Computed values

A freestanding 0.67-nm-thick (111)-oriented thin film of iridium (Ir) [Fm-3m] (3 atomic layers thick, top surface covered by an ordered nitrogen overlayer at 7.8 atoms nm⁻², T = 300 K, current ∥ [10-1]) was studied in PBEsol + non-self-consistent spin-orbit coupling on rescaled r²SCAN geometries (remark: not checked against measurements), where its ballistic conductance per width equals 10.5 G₀/nm, its ballistic conductance per cross-sectional area equals 1.23 ×10¹⁵ S/m², its ratio to the bulk's ballistic conductance per area equals 0.632, its ratio to the bulk's conductivity (at the same constant relaxation time) equals 0.358 and its ratio to the clean film's ballistic conductance (along the same crystal direction) equals 0.606.